First-principles data

We ran PET-OMat-S (machine-learned potential) on YbIn₂O₄ (space group C2/m) (sheared by +3% between the [0001] and [11̄00] axes) and found that its energy relative to the unstrained cell is 1.650 meV/atom and its shear stress is 1.141 GPa.